First-principles data

Crystal; Case; Theory; Remark; Disproportionation energy U_eff for 2 D^q → D^(q+1) + D^(q−1), q = 0 [eV]; Disproportionation energy U_eff for 2 D^q → D^(q+1) + D^(q−1), q = -1 [eV]
interstitial C near SiO2 on the (0001)/(000-1) faces of 4H-SiC, model 3; 0.6 Å into the amorphous SiO2 from interface 2, the C face, (000-1), of 4H-SiC against SiO2, bonded to 1 C + 1 O at charge +2, bonded to 1 C + 1 H + 1 O + 1 Si at charge -2; TASK; "one site in one model; includes a wider rearrangement of the stack; the defect moves or rebonds away from this site; the same calculation in HSE06 missed its lab check"; 3.15; -0.42